crystal & symmetry & method & uniaxial spin fraction at the CB edge (r2SCAN) [%] & r2SCAN overall share of conduction-band-edge spins along a single axis [%] & valence-band-edge valley splitting calculated with r²SCAN [meV] \\
\hline
half-Heusler ScAuSn & F-43m & r2SCAN with spin-orbit coupling & 50 & 33 & 0.000 \\